Calculated properties

We ran r2SCAN+U on the barium iron fluoride Ba2FeF6 (Cmce) (remark: without LO-TO splitting) and found that its highest optical phonon frequency at Γ is 478 cm-1.

When the rubidium potassium vanadium fluoride Rb2KVF6 (C2/m) is calculated with r2SCAN+U (remark: has imaginary modes; without LO-TO splitting), the highest optical phonon frequency at Γ is 532 cm-1.

When MgP6N12H4 (Cmce) is calculated with r2SCAN meta-GGA (remark: without LO-TO splitting), the highest optical phonon frequency at Γ is 3389 cm-1.

When LaSbS3 (P2_1/c) is calculated with r2SCAN+rVV10 (remark: without LO-TO splitting), the highest optical phonon frequency at Γ is 364 cm-1.

We ran r2SCAN+U on the calcium aluminum vanadium oxide Ca2AlVO5 (Cm) (remark: without LO-TO splitting) and found that its highest optical phonon frequency at Γ is 806 cm-1.

When Sr2Cu(BO3)2 (P21/c) is calculated with r2SCAN meta-GGA (remark: without LO-TO splitting), the highest optical phonon frequency at Γ is 1320 cm-1.

We ran r2SCAN+U on Sr2FeTaO6 (Fm-3m) (remark: has imaginary modes; without LO-TO splitting) and found that its highest optical phonon frequency at Γ is 865 cm-1.

When TlBa2PrCu2O7 (P4/mmm) is calculated with r2SCAN meta-GGA (remark: has imaginary modes; without LO-TO splitting), the highest optical phonon frequency at Γ is 541 cm-1.

We ran r2SCAN+U+rVV10 on AuTiF6 (P-1) (remark: without LO-TO splitting) and found that its highest optical phonon frequency at Γ is 629 cm-1.

We ran r2SCAN meta-GGA on the hafnium copper germanide HfCuGe2 (P4/nmm) (remark: without LO-TO splitting) and found that its highest optical phonon frequency at Γ is 239 cm-1.

When ZnCoTeO6 (P-31c) is calculated with r2SCAN+U (remark: without LO-TO splitting), the highest optical phonon frequency at Γ is 699 cm-1.

We ran r2SCAN+rVV10 on the strontium silver bismuth selenide SrAgBiSe3 (P2_1/m) (remark: without LO-TO splitting) and found that its highest optical phonon frequency at Γ is 166 cm-1.

We ran r2SCAN meta-GGA on the hafnium zirconium nitride HfZrN2 (P6_3/mmc) (remark: without LO-TO splitting) and found that its highest optical phonon frequency at Γ is 587 cm-1.

We ran r2SCAN+rVV10 on C6H6CuN5 (Pmmn) (remark: without LO-TO splitting) and found that its highest optical phonon frequency at Γ is 3107 cm-1.

When C8H12FeK2N12 (R-3) is calculated with r2SCAN+rVV10 (remark: without LO-TO splitting), the highest optical phonon frequency at Γ is 3634 cm-1.

When Sc6TaO12 (R-3) is calculated with r2SCAN meta-GGA (remark: without LO-TO splitting), the highest optical phonon frequency at Γ is 778 cm-1.